InHgF in P4/nmm by hybrid DFT (HSE06) → theoretical band gap with spin-orbit coupling 0.00 eV
Sc5Sb2 in Cmcm by DFT (r2SCAN) → nearest neighbours (Sc–Sb) 2.93 Å, nearest neighbours (Sc–Sc) 3.00 Å